Ta4MoW3N4 (space group I4mm); GGA-PBEsol; E_f: -0.9 eV atom⁻¹
monoclinic Rb₂HOCl (space group P2₁/m); HSE; E_f: -1.6 eV atom⁻¹
monoclinic Ti₂Sn₃S₄Se₆ (space group Cm), 2D sheet, number of layers: 1; PET-OMat-S+D3(BJ) (machine-learned potential); E_f: -0.6 eV atom⁻¹
rhombohedral Sr₂PtNiO₆ (space group R-3); LDA (remark: doubtful: it includes the strain energy of another functional's geometry); E_f: -2.0 eV atom⁻¹
LaAuInGa2 (space group Imm2); LDA (remark: doubtful: it includes the strain energy of another functional's geometry); E_f: -0.6 eV atom⁻¹
tetragonal Sc₄FeAl₃ (space group P4/mmm); LDA (remark: doubtful: it includes the strain energy of another functional's geometry); E_f: -0.4 eV atom⁻¹
cubic LiCu₃ZrSe₄ (space group P-43m); TM; E_f: -0.7 eV atom⁻¹
tetragonal V₄CrMn (space group P4/mmm); MACE-MPA-0 (machine-learned potential); E_f: -0.2 eV atom⁻¹
Ca2IrZn6 (space group P-3m1); r2SCAN+SOC; E_f: -0.3 eV atom⁻¹
Cs2PbBr4 (space group C2/m); PET-OMAD-S (machine-learned potential); E_f: -1.5 eV atom⁻¹
tetragonal BaAg₂GaSn (space group P4/nmm); PET-MAD-S 1.6 (machine-learned potential); E_f: -0.4 eV atom⁻¹
PtTa2Se6 (space group C2/m); rVV10; E_f: -0.6 eV atom⁻¹
Pd8Si2S (space group C2/m); MACE-MPA-0 (machine-learned potential) (remark: doubtful: it relaxed to a cell whose proportions differ from the given one's by over 8%); E_f: -0.5 eV atom⁻¹
Au4InSn2 (space group Pbam); r2SCAN+SOC (remark: doubtful: it includes the strain energy of another functional's geometry); E_f: -0.1 eV atom⁻¹
tetragonal MgLa₂Cu₂ (space group P4/mbm); r²SCAN; E_f: -0.2 eV atom⁻¹
MgGe2I6 (space group C2/m), sheet, 1 layer; rVV10; E_f: -0.9 eV atom⁻¹
hexagonal Ca₂Mg₆Y (space group P6/mmm); PET-OMat-S (machine-learned potential); E_f: -0.1 eV atom⁻¹
Ir4RhAl5 (space group P4/mmm); GGA-PBEsol; E_f: -1.0 eV atom⁻¹
CsLiZrF6 (space group P312); PET-MAD-S 1.6 (machine-learned potential); E_f: -3.7 eV atom⁻¹
monoclinic Sc₆Zn₆Sn₂Si (space group C2/m); SCAN; E_f: -0.5 eV atom⁻¹
orthorhombic Cu₂SnTe₃ (space group Imm2); GGA-PBEsol; E_f: -0.1 eV atom⁻¹; vs experiment: Cu2SnTe3 (phase not stated): formation enthalpy -118.7 kJ/mol (298 K, EMF)
monoclinic BiSbSeTe₂ (space group Cm), 2D sheet, number of layers: 1; r2SCAN+D3(BJ); E_f: -0.2 eV atom⁻¹
tetragonal V₂Sn (space group I4/mmm); r2SCAN+rVV10 (remark: doubtful: it includes the strain energy of another functional's geometry); E_f: -0.1 eV atom⁻¹
triclinic Nb₄NiPdS₈ (space group P-1); PET-OMat-S (machine-learned potential); E_f: -0.9 eV atom⁻¹